Calculated properties

IrLaSi3 in I4mm, no. 107, (110)-plane biaxial strain: -2.25%, cell clamped out of plane / MACE-MPA-0 (machine-learned potential) / lowest zone-centre optic mode frequency (negative when imaginary) 109.8 cm-1
CsCl-type CoFe, -3% uniaxial deformation along [110] / PBE / lowest zone-centre optic mode frequency (negative when imaginary) 233.8 cm-1
CuAlO2 in P4/mmm / LDA / lowest zone-centre optic mode frequency (negative when imaginary) -353.1 cm-1
ordered Sn0.375Si0.625 in P-43m, no. 215 / GFN1-xTB (tight binding) / lowest zone-centre optic mode frequency (negative when imaginary) 28.91 cm-1